Sn3Ti4Pb7O21 [R3] | DFT (r2SCAN) | formation energy from the elements: -2.1 eV per atom